Task: estimate the PET-OMat-S (machine-learned potential) result for Ba1 Co2 Sb2 in I4/mmm, no. 139.
Answer: formation energy -0.4 eV/atom

Q: What does PBEsol give for Al1 Pd3 Zn2 in Cmmm, no. 65?
A: The formation energy is -0.7 eV/atom.

Task: estimate the r2SCAN+D3(BJ) result for KRb3SeSO6 in P3m1.
Answer: formation energy -1.8 eV/atom

Task: estimate the HSE06+D3(BJ) result for S5 Se1 Sn2 V1 in P3m1, no. 156.
Answer: formation energy -0.7 eV/atom

Q: What does MACE-MPA-0 (machine-learned potential) give for As3 P1 Sn4 Sr4 in Cm, no. 8?
A: The formation energy is -0.6 eV/atom.

Task: estimate the PBEsol result for KPd2H in Fd-3m.
Answer: formation energy -0.2 eV/atom

Task: estimate the SevenNet-l3i5 (machine-learned potential) result for Cd1 Ni2 Zr1 in P4/mmm, no. 123.
Answer: formation energy -0.2 eV/atom

Q: What does LDA give for S5 Se1 Sn3 Ta1 Te2 in Pm, no. 6 (remark: doubtful: it includes the strain energy of another functional's geometry)?
A: The formation energy is -0.5 eV/atom.

Q: What does r2SCAN+D3(BJ) give for Se1 Zn1 in P63/mmc, no. 194 (remark: doubtful: it includes the strain energy of another functional's geometry)?
A: The formation energy is -0.5 eV/atom.
Measurements on Se1 Zn1 (F-43m) find a formation enthalpy of -163 kJ/mol.

Task: estimate the GAM result for Ag2 Ga2 S3 Se1 in C2, no. 5.
Answer: formation energy -0.5 eV/atom

Task: estimate the r2SCAN+D3(BJ) result for infinite-layer SrCuO2 in P4/mmm, no. 123.
Answer: formation energy -2.0 eV/atom

Task: estimate the optB88-vdW result for Ac1 K1 Se1 Te1 in R3m, no. 160.
Answer: formation energy -1.7 eV/atom

Q: What does PET-OMAD-S (machine-learned potential) give for As4 B4 Ga1 Sb1 in I-4, no. 82?
A: The formation energy is 0.1 eV/atom.

Q: What does r2SCAN give for NiAs-type IrSn?
A: The formation energy is -0.3 eV/atom.

Task: estimate the LDA result for Cu1 Ir2 Nb1 in P4/mmm, no. 123.
Answer: formation energy -0.4 eV/atom

Task: estimate the r2SCAN result for In1 Ta1 V1 in Imma, no. 74.
Answer: formation energy 0.2 eV/atom